DFT results

We ran r2SCAN on HSE06 geometries on Cu at a substitutional site in diamond cubic silicon [Fd-3m, #227] (charge -2, spin 1/2, about Cs symmetry, nucleus: Si with 1 Cu at 2.31 Å and 3 Si at 2.34 to 2.37 Å, with the most spin) (remark: the isotropic part lacks core polarization) and found that its ²⁹Si a<sub>iso</sub> is -211 MHz and its A<sub>dip</sub>(²⁹Si) (A∥ = A<sub>iso</sub> + 2A_dip) is -24.8 MHz.